Simulation summary

Calculations on Re on Al's site in Al8SbAs7 [F-43m] (an ordered alloy, on the 16e site with 3 As + 1 Sb neighbours at a mean 2.49 Å) with HSE06 yield a nearest-neighbour Re–As distance, charge state +2 of 2.41 Å, a Re dopant offset from the lattice site at q = +2 of 0.09 Å, a nearest-neighbour Re–As distance, charge state +1 of 2.41 Å, a Re dopant offset from the lattice site at q = +1 of 0.06 Å, a nearest-neighbour Re–As distance, charge state 0 of 2.41 Å and a Re dopant offset from the lattice site at q = 0 of 0.03 Å.